Simulation summary

Within r²SCAN, Cr2PoTe2 [P-1] is found to have a volume of 27 Å³/atom.

Within r²SCAN, triclinic Sc2ZrSnO6 [P1] is found to have a volume of 13 Å³/atom.

Cr3SiTe4 [P6/mmm] (no spin) was studied in r²SCAN, where its volume equals 27 Å³/atom.

Within r²SCAN, monoclinic CuNbO4 [C2/m] is found to have a volume of 12 Å³/atom.

Cu2MoO5 [I41/a] was studied in r2SCANh, where its volume equals 12 Å³/atom.

Within r2SCAN+rVV10, AgCu2SbO4 [Cc] (no spin) is found to have a volume of 14 Å³/atom.

MgZnBeO3 [P6322] was studied in r²SCAN, where its volume equals 9 Å³/atom.

AlRuO3 [P21/c] was studied in r²SCAN, where its volume equals 10 Å³/atom.

Within r2SCAN+U, triclinic CuFeNbO6 [P-1] is found to have a volume of 14 Å³/atom.

Y2NbO5 [P-1] was studied in r²SCAN, where its volume equals 13 Å³/atom.

VCu [P4/mmm] was studied in r²SCAN, where its volume equals 13 Å³/atom.

Ca3Y2Sb4 [P21] was studied in r²SCAN, where its volume equals 30 Å³/atom.

Within r²SCAN, tetragonal W3Pb [P4/nmm] is found to have a volume of 19 Å³/atom.

Within r²SCAN, monoclinic Ca3SnO4 [P21/m] is found to have a volume of 15 Å³/atom.

orthorhombic Ag5SbPON [Pmma] was studied in r2SCAN+rVV10, where its volume equals 18 Å³/atom.

orthorhombic NiAl2O5 [Pnnm] was studied in r2SCAN+U, where its volume equals 12 Å³/atom.

triclinic Cr2SiBi [P-1] was studied in r2SCAN+rVV10, where its volume equals 18 Å³/atom.

triclinic Li6Sb2O7 [P1] was studied in r²SCAN, where its volume equals 10 Å³/atom.

tetragonal Cu2GeO4 [I41/a] was studied in r2SCAN+U, where its volume equals 12 Å³/atom.

tetragonal KGaSe2 [I-4m2] was studied in r2SCAN+rVV10, where its volume equals 26 Å³/atom.

Within r2SCAN+U+rVV10, orthorhombic FeOBr [Pca21] is found to have a volume of 22 Å³/atom.

hexagonal WMn2 [P63/mmc] was studied in r²SCAN, where its volume equals 13 Å³/atom.

monoclinic BiV3O6 [P21/c] was studied in r2SCAN+U+rVV10, where its volume equals 11 Å³/atom.

monoclinic Na2WTcO6 [P21/c] was studied in r2SCAN+U, where its volume equals 11 Å³/atom.